DFT results

Compound  Symmetry  System  Method  Remark  Energy of substitution [eV]
Al4HfZrC5  R3m  Zn substituting for Al (site 1 of 4), 1 in 12  rev-vdW-DF2  doubtful: it includes the strain energy of another functional's geometry  2.8
ordered Sc0.75Al0.25N  I4/mmm, No. 139  Sn_Sc (site 2 of 2), 1/12 substitution  WC  doubtful: it includes the strain energy of another functional's geometry  5.1
bcc In  -  Ag_In, 1/32 substitution  r²SCAN  doubtful: it includes the strain energy of another functional's geometry  0.0
ZnCd3Se2Te2  P3m1, No. 156  In_Cd (next to 4 Te), 1/12 substitution  PET-MAD-S 1.6+D3(BJ) (machine-learned potential)  -  0.2